DFT results

With WC, we obtain for tetragonal Mo2NiCo (space group P4/mmm, No. 123) (remark: doubtful) a density of electronic states g(E) within roughly 0.2 eV on either side of the Fermi level of 0.912 states/eV per atom and a mean Fermi velocity ⟨v_F⟩ of 3.238 10⁵ m/s. Calculations on cubic Ba2OsCoO6 (space group Fm-3m, No. 225) with PBEsol+SOC (remark: not the ground state) yield a density of electronic states g(E) within roughly 0.2 eV on either side of the Fermi level of 0.801 states/eV per atom, a max. atomic spin moment m_s of 2.576 μ_B and a highest atom-resolved orbital moment m_L in absolute value of 0.217 μ_B. With OFR2, we obtain for hexagonal NbS (space group P-6m2, No. 187) a density of electronic states g(E) within roughly 0.2 eV on either side of the Fermi level of 0.625 states/eV per atom and a mean Fermi velocity ⟨v_F⟩ of 5.560 10⁵ m/s. Calculations on orthorhombic Ta2WCo5 (space group Pmmm, No. 47) (external pressure of 12 GPa) with rMS-RPBEl yield a density of electronic states g(E) within roughly 0.2 eV on either side of the Fermi level of 0.818 states/eV per atom. Calculations on Ca2HfZrSb4 (space group P2/m) with SCAN+rVV10 yield a density of electronic states g(E) within roughly 0.2 eV on either side of the Fermi level of 0.189 states/eV per atom. Calculations on orthorhombic TaTi2Cr4Mo (space group Pmmm, No. 47) with optB86b-vdW yield a density of electronic states g(E) within roughly 0.2 eV on either side of the Fermi level of 1.153 states/eV per atom. With DFT (r2SCAN), we obtain for Sc2Hf2CoIrCu2 (space group P-4m2) a density of electronic states g(E) within roughly 0.2 eV on either side of the Fermi level of 0.665 states/eV per atom. Calculations on hexagonal CdAg3 (space group P6_3/mmc, No. 194) with TPSS yield a density of electronic states g(E) within roughly 0.2 eV on either side of the Fermi level of 0.251 states/eV per atom. Calculations on Al4N2PAs (space group Cm) (on the lattice of Ga4N2PAs) with MS-B86bl yield a density of electronic states g(E) within roughly 0.2 eV on either side of the Fermi level of 0.068 states/eV per atom. With r2SCAN+rVV10, we obtain for rhombohedral Mo5Al2C2N (space group R-3m, No. 166) (in the Ti5Al2C2N lattice) a density of electronic states g(E) within roughly 0.2 eV on either side of the Fermi level of 0.748 states/eV per atom. Calculations on orthorhombic Ca2Ir2Pb (space group Immm, No. 71) (in the Ca2Ir2Al lattice) with DFT (PBEsol) yield a density of electronic states g(E) within roughly 0.2 eV on either side of the Fermi level of 0.442 states/eV per atom. Calculations on tetragonal RuPt2Ni2Al5 (space group P4mm, No. 99) with TM yield a density of electronic states g(E) within roughly 0.2 eV on either side of the Fermi level of 0.382 states/eV per atom. Calculations on tetragonal VPt5 (space group P4/mmm, No. 123) with DFT-LDA yield a density of electronic states g(E) within roughly 0.2 eV on either side of the Fermi level of 1.156 states/eV per atom. With DFT (r2SCAN), we obtain for Pt3Co7 (space group Amm2) a density of electronic states g(E) within roughly 0.2 eV on either side of the Fermi level of 0.785 states/eV per atom, a spin polarisation near the Fermi level of -67.53 % and a max. atomic spin moment m_s of 2.019 μ_B. With r2SCAN+SOC, we obtain for orthorhombic La3CP (space group Cmcm, No. 63) a density of electronic states g(E) within roughly 0.2 eV on either side of the Fermi level of 0.859 states/eV per atom. Calculations on LuIn4 (space group P21/m) with DFT (PBEsol) yield a density of electronic states g(E) within roughly 0.2 eV on either side of the Fermi level of 0.480 states/eV per atom. With DFT-LDA, we obtain for cubic CuHf (space group Pm-3m, No. 221) a density of electronic states g(E) within roughly 0.2 eV on either side of the Fermi level of 1.363 states/eV per atom, a mean Fermi velocity ⟨v_F⟩ of 2.763 10⁵ m/s, a Voigt–Reuss–Hill shear modulus of 32.63 GPa, an isotropic Young's modulus in the Voigt–Reuss–Hill (VRH) scheme of 91.43 GPa, a C11 of 175.8 GPa and a C12 of 143.4 GPa. Calculations on rock salt ScP with DFT (r2SCAN) yield a density of electronic states g(E) within roughly 0.2 eV on either side of the Fermi level of 0.102 states/eV per atom, a Voigt–Reuss–Hill shear modulus of 70.11 GPa, an isotropic Young's modulus in the Voigt–Reuss–Hill (VRH) scheme of 171.2 GPa, a C11 of 228.1 GPa, a C12 of 39.63 GPa and a C44 of 57.44 GPa. Calculations on hexagonal MoNi3Co2 (space group P-6m2, No. 187) with DFT (r2SCAN) yield a density of electronic states g(E) within roughly 0.2 eV on either side of the Fermi level of 0.959 states/eV per atom, a spin polarisation near the Fermi level of -49.43 % and a max. atomic spin moment m_s of 2.070 μ_B. Calculations on orthorhombic MoCo5 (space group Cmmm, No. 65) ((100) biaxial strain, ε = +3%) with DFT (PBEsol) yield a density of electronic states g(E) within roughly 0.2 eV on either side of the Fermi level of 1.305 states/eV per atom, a spin polarisation near the Fermi level of -28.86 %, a max. atomic spin moment m_s of 1.194 μ_B, a strain-induced change in total energy of 17.15 meV per atom and an average in-plane normal stress (+ tensile, − compressive) of 8.068 GPa. With PBEsol+SOC, we obtain for tetragonal ScNbMnFe (space group P4_2/mmc, No. 131) ((001) biaxial strain, ε = +1.5%) a density of electronic states g(E) within roughly 0.2 eV on either side of the Fermi level of 0.963 states/eV per atom, a max. atomic spin moment m_s of 0.429 μ_B and a highest atom-resolved orbital moment m_L in absolute value of 0.018 μ_B. With DFT (PBEsol), we obtain for Cr2GaC MAX phase a density of electronic states g(E) within roughly 0.2 eV on either side of the Fermi level of 0.821 states/eV per atom. Calculations on HfTi2Mo2N5 (space group R-3m) with DFT (r2SCAN) yield a density of electronic states g(E) within roughly 0.2 eV on either side of the Fermi level of 0.506 states/eV per atom. With DFT (r2SCAN), we obtain for Sr2Au2InGa5 (space group C2) a density of electronic states g(E) within roughly 0.2 eV on either side of the Fermi level of 0.353 states/eV per atom, a Voigt–Reuss–Hill shear modulus of 30.48 GPa, an isotropic Young's modulus in the Voigt–Reuss–Hill (VRH) scheme of 79.35 GPa, a Poisson's ratio from the Hill-averaged bulk and shear moduli of 0.302, a polycrystalline longitudinal sound velocity of 3.702 km s⁻¹ and a v_t (polycrystal) of 1.972 km s⁻¹. Calculations on hexagonal BaRh3Ge2 (space group P6/mmm, No. 191) with HSE12+SOC (remark: doubtful) yield a density of electronic states g(E) within roughly 0.2 eV on either side of the Fermi level of 0.213 states/eV per atom. With DFT (r2SCAN), we obtain for TaCo2Al5 (space group I4/mmm) (at 3 GPa) a density of electronic states g(E) within roughly 0.2 eV on either side of the Fermi level of 0.154 states/eV per atom. With DFT (PBEsol), we obtain for tetragonal Lu4ScCd5 (space group P4/mmm, No. 123) a density of electronic states g(E) within roughly 0.2 eV on either side of the Fermi level of 0.837 states/eV per atom. With DFT (r2SCAN), we obtain for tetragonal YZrPt2 (space group P4/mmm, No. 123) a density of electronic states g(E) within roughly 0.2 eV on either side of the Fermi level of 0.796 states/eV per atom, a mean Fermi velocity ⟨v_F⟩ of 4.645 10⁵ m/s, a Voigt–Reuss–Hill shear modulus of 33.91 GPa, an isotropic Young's modulus in the Voigt–Reuss–Hill (VRH) scheme of 93.84 GPa, a C11 of 189.0 GPa and a C12 of 111.1 GPa. Calculations on tetragonal Sr3Tl (space group P4/mmm, No. 123) with DFT (r2SCAN) (remark: doubtful) yield a density of electronic states g(E) within roughly 0.2 eV on either side of the Fermi level of 0.886 states/eV per atom, a Poisson's ratio from the Hill-averaged bulk and shear moduli of 0.228, a v_t (polycrystal) of 1.655 km s⁻¹ and a Debye temperature derived from elastic moduli of 153.5 K. With DFT (PBEsol), we obtain for orthorhombic Ni3GeS4 (space group Pmm2, No. 25) a density of electronic states g(E) within roughly 0.2 eV on either side of the Fermi level of 0.728 states/eV per atom, a Voigt–Reuss–Hill shear modulus of 23.96 GPa, an isotropic Young's modulus in the Voigt–Reuss–Hill (VRH) scheme of 66.54 GPa, a Poisson's ratio from the Hill-averaged bulk and shear moduli of 0.389, a polycrystalline longitudinal sound velocity of 5.242 km s⁻¹ and a v_t (polycrystal) of 2.236 km s⁻¹. With revTPSS, we obtain for Nb3MoRu2 (space group P4/mmm) (+1.5% uniaxial strain along [001], other dimensions held) (remark: doubtful: the k-mesh, or the interpolation on it, may be too coarse) a density of electronic states g(E) within roughly 0.2 eV on either side of the Fermi level of 0.786 states/eV per atom. With r2SCAN+rVV10, we obtain for tetragonal Ni4SnSb (space group P4mm, No. 99) (under +1.5% shear between [001] and [110]) a density of electronic states g(E) within roughly 0.2 eV on either side of the Fermi level of 0.646 states/eV per atom, a strain-induced change in total energy of 0.458 meV per atom and a τ of 0.688 GPa.